Calculated properties

| formula | space group | case | theory | remark | result |
|---|---|---|---|---|---|
| TiW5 | Cmmm | (010) surface, 20.2 Å film | DFT-PBE | - | mean NN distance 2.713 angstrom; slab thickness between the outermost nuclei 17.92 angstrom; shortest interatomic contact 2.669 angstrom |
| titanium dioxide(B) | - | (001) slab, 12.7 Å film | DFT-PBE | - | mean NN distance 1.864 angstrom; slab thickness between the outermost nuclei 11.00 angstrom; shortest interatomic contact 1.788 angstrom |
| TaFeP | Pnma | (001) surface, 13.7 Å film | DFT-PBEsol | doubtful | mean NN distance 2.340 angstrom; slab thickness between the outermost nuclei 12.52 angstrom; shortest interatomic contact 2.205 angstrom |
| ThCr2Si2-type BaCo2As2(101) | - | 7.6 Å film | DFT-PBE | - | mean NN distance 2.480 angstrom; slab thickness between the outermost nuclei 6.298 angstrom; shortest interatomic contact 2.237 angstrom |
| InBP2(11-20) | R3m, #160 | 7.3 Å film | DFT-r2SCAN | - | mean NN distance 2.087 angstrom; slab thickness between the outermost nuclei 6.544 angstrom; shortest interatomic contact 1.920 angstrom |
| LiAg2(0001) | P-3m1, #164 | 13.7 Å film | DFT-PBE | - | mean NN distance 2.751 angstrom; slab thickness between the outermost nuclei 11.17 angstrom; shortest interatomic contact 2.746 angstrom |
| In12TeSe10S | - | sheet | DFT-PBEsol | - | mean NN distance 2.625 angstrom; thickness t measured between outermost atomic centres 5.628 angstrom; a 6.914 angstrom; unit-cell edge length b 11.99 angstrom; mean separation ⟨d⟩ between sulfur and its 3 closest neighbors 2.528 angstrom; mean separation ⟨d⟩ between tellurium and its 3 closest neighbors 2.806 angstrom |
| ordered CdS0.5Se0.5(100) | P4/nmm, #129 | 10.0 Å film | DFT-r2SCAN | - | mean NN distance 2.580 angstrom; slab thickness between the outermost nuclei 8.224 angstrom; shortest interatomic contact 2.497 angstrom |
| AgAl3(010) | C2/m, #12 | 7.4 Å film | DFT-PBE | - | mean NN distance 2.766 angstrom; slab thickness between the outermost nuclei 5.706 angstrom; shortest interatomic contact 2.728 angstrom |
| SbAs (antimony arsenide) | - | (11-20) film, about 10 Å thick, with Bi for the outermost Sb | DFT (LDA) | - | mean NN distance 2.676 angstrom; thickness t measured between outermost atomic centres 8.037 angstrom; minimum distance d_min from a substitution site to any atom in the rest of the slab 2.668 angstrom |
| Cu2As | P4/nmm | (001) surface, 11.9 Å film | DFT-PBE | - | mean NN distance 2.544 angstrom; slab thickness between the outermost nuclei 9.648 angstrom; shortest interatomic contact 2.467 angstrom |
| In5Sn | C2/m | (010) surface, 5.1 Å film | DFT-PBEsol | - | mean NN distance 3.016 angstrom; slab thickness between the outermost nuclei 3.437 angstrom; shortest interatomic contact 2.983 angstrom |
| PbGeSSe(100) | Pmn2_1, #31 | 10.2 Å film | DFT-PBEsol | - | mean NN distance 2.594 angstrom; slab thickness between the outermost nuclei 8.097 angstrom; shortest interatomic contact 2.303 angstrom |
| WC-type niobium nitride(11-20) | - | 8.9 Å film | DFT-PBE | - | mean NN distance 2.155 angstrom; slab thickness between the outermost nuclei 7.198 angstrom; shortest interatomic contact 2.055 angstrom |
| CuGaSSe(010) | Cc, #9 | 3.9 Å film | DFT-PBE | - | mean NN distance 2.265 angstrom; slab thickness between the outermost nuclei 2.556 angstrom; shortest interatomic contact 2.216 angstrom |
| TiGeSi(001) | C2/c, #15 | 4.3 Å film | DFT-PBE | - | mean NN distance 2.528 angstrom; slab thickness between the outermost nuclei 2.448 angstrom; shortest interatomic contact 2.412 angstrom |